First-principles data

When Cs$_{2}$Pb$_{2}$Br$_{3}$I$_{3}$ [Cmmm] (ε$_{biax}$ = +0.75% in the (010) plane) is calculated with GGA-PBEsol, the effective mass of electrons is 0.16 mₑ. We ran GGA-PBEsol on YIn$_{2}$N$_{3}$ [C2/c] (ε$_{biax}$ = -1.5% in the (001) plane) and found that its elastic strain energy is 7.077 meV atom⁻¹ and its average in-plane stress (tensile positive) is -5.699 GPa. We ran WC on a 2D form of WTe$_{2}$ (+2% in-plane biaxial strain) and found that its E$_{vac}$ − E$_{VBM}$ is 4.78 eV. We ran GGA-PBE on Al$_{2}$B$_{3}$N$_{3}$P$_{2}$ [Cm] and found that its cell volume per atom is 10.2 Å3/atom.